Calculated properties

MgBeS2 in I-42d | r2SCAN | formation energy -1.39 eV/atom
CuCl (cuprous chloride) in I41/amd, temperature: 600, doping: 21 | r2SCAN's bands with HSE06's correction to the gap (with spin-orbit coupling) | theoretical band gap with spin-orbit coupling, negative for an overlap 2.93 eV
Li3WO4 in P-1 | r2SCAN+U | formation energy -2.27 eV/atom
BaPd3Zn2 in Cmmm | r2SCAN | density 8.51 g/cm³ | energy above competing phases 86 meV/atom | cohesive energy 3.45 eV/atom | states at Fermi level 0.22 per eV per atom
Mg2SnO4 (magnesium orthostannate) in Cmmm | HSE06 | theoretical band gap 4.78 eV
Sr5Sn3TeBr14 in Imm2 | r2SCAN with spin-orbit coupling | Rashba coefficient of the conduction edge in r2SCAN 0.30 eV Å | share of the conduction edge's spins on one axis in r2SCAN 99 % | overall share of the conduction edge's spins on one axis in r2SCAN 99 % | valley splitting of the valence edge in r2SCAN 0.000 meV
IrP (iridium monophosphide) in P21/c | PBEsol | magnetic moment 0.00 μB/atom
CaAl4O7 (CA2) in R-3 | HSE06 | theoretical band gap 5.06 eV
KNaSb2S4 in P2/c | r2SCAN+rVV10 | density 3.45 g/cm³ | energy above competing phases 6 meV/atom | cohesive energy 3.33 eV/atom
CsGe2O3F3 in F-43m | a learned potential, which relaxed it where DFT didn't | volume, as a learned potential alone relaxes it 13.06 Å³ per atom | formation energy, as a learned potential alone relaxes it -2.360 eV per atom | energy above rivals, as a learned potential alone relaxes it 157 meV per atom
RhCuBe2 in Fm-3m | PBEsol | phonon-limited resistivity at 300 K along the best direction 7.25 μΩ cm | ratio of the highest to the lowest resistivity by direction 1.00 | phonon-limited resistivity at 77 K by Ziman's formula 0.85 μΩ cm | rise of the phonon-limited resistivity with temperature at 300 K 0.413 % per K | Drude lifetime of the electrons at 300 K 12.6 fs | plasma energy in PBEsol 7.31 eV
K2Se (potassium selenide) in Pnma, temperature: 300 | r2SCAN | share of the heat-carrying phonons' scattering that is by four-phonon collisions at 300 K by the Boltzmann equation in r2SCAN 21 % | free path beyond which half of the heat is carried at 300 K by the Boltzmann equation in r2SCAN 4.8 nm
Th2AsO5F in P-1 | r2SCAN+rVV10 | theoretical least direct gap 4.37 eV | theoretical band gap with spin-orbit coupling 4.33 eV
PbLaLuS4 in Pnma | PBEsol | formation energy -1.68 eV/atom
Ba2Sr3Zn7 in P-62m | r2SCAN (remark: the magnetic order is undecided) | magnetic moment 0.04 μB/atom
CaCu5-type YCu5 in P6/mmm | r2SCAN, for the best-conducting or the mean polarisation (remark: above a zero of ε1 at 3.94 eV that is too damped to count) | energy of the lowest plasmon for the best-conducting or the mean polarisation 12.47 eV
cristobalite-type boron arsenate in I-4 | an optimally tuned hybrid with spin-orbit coupling | theoretical band gap 8.60 eV
Cs2Se (caesium selenide) in Fdd2 | HSE06 | theoretical least direct gap 3.06 eV
BaAuTl3 in I4mm | PBEsol | lowest optical vibration at Γ 24 cm⁻¹ | highest vibration at Γ, without the longitudinal shift 122 cm⁻¹ | frequency of Ba in step with its own copies 59 cm⁻¹
Pd3In in P4/mmm | LDA | theoretical band gap 0.00 eV
LiSr2ReO6 in I4/m | r2SCAN | magnetic moment 0.00 μB/atom
Li2Ba2MoO6 in R-3m | r2SCAN | quadrupole resonance frequency of ⁷Li 0.287 MHz | quadrupole coupling of ⁷Li 0.573 MHz
VMo2NiB3 in Cmcm | r2SCAN+rVV10 | density 8.07 g/cm³ | energy above competing phases 5 meV/atom | cohesive energy 6.45 eV/atom | states at Fermi level 0.29 per eV per atom
URuGe in Pnma | r2SCAN | formation energy -0.54 eV/atom
InTaS2 in P-6m2 | r2SCAN | phonon-limited resistivity at 300 K along the best direction in r2SCAN 39.86 μΩ cm | ratio of the highest to the lowest resistivity by direction in r2SCAN 1.38 | phonon-limited resistivity at 77 K by Ziman's formula in r2SCAN 8.58 μΩ cm | rise of the phonon-limited resistivity with temperature at 300 K in r2SCAN 0.36 % per K | Drude lifetime of the electrons at 300 K in r2SCAN 7.8 fs | plasma energy in r2SCAN 3.78 eV
Er2Pd6B in Fm-3m | r2SCAN (remark: 4f moments left out) | magnetic moment 0.00 μB/atom
TlTaSe2 in P63/mmc, wavelength: 633, thickness: 200 | PBEsol, from the optical spectrum | plasma energy of the free electrons 3.84 eV
LiFe2P2 in I4/mmm | r2SCAN | volume 12.6 Å³/atom
Ti5N4H in R-3m | r2SCAN | magnetic moment 0.00 μB/atom
BaAl2 in P6/mmm | r2SCAN | density 3.34 g/cm³ | energy above competing phases 33 meV/atom | cohesive energy 3.34 eV/atom | states at Fermi level 0.60 per eV per atom
Pb2Si2PoO8 in R-3m | r2SCAN+rVV10 | formation energy -2.01 eV/atom
ZrNbGe2Sb2 in P4mm | r2SCAN | volume 20.1 Å³/atom